First-principles data

1. titanium trialuminide [I4/mmm], Ag in solid solution, chemical-potential range limited by precipitation of the pure elements or by vacancies forming spontaneously, without other compounds as competing phases: RPBE on r²SCAN geometries (remark: the same calculation in r2SCAN missed its lab check; this route is in doubt) equilibrium activation energy of diffusion by Al vacancies, from its most stable site (Ti-rich) 2.55 eV, equilibrium activation energy of diffusion by Al vacancies, from its most stable site (Al-rich) 3.63 eV
2. Al3Sc [Pm-3m], dissolved Ru, rich limits set by the pure elements or spontaneous vacancies, ignoring other compounds: optB86b-vdW on r²SCAN geometries (remark: the same calculation in r2SCAN missed its lab check) equilibrium activation energy of diffusion by Al vacancies, from its most stable site (Al-rich) 3.41 eV, equilibrium activation energy of diffusion by Al vacancies, from its most stable site (Sc-rich) 2.77 eV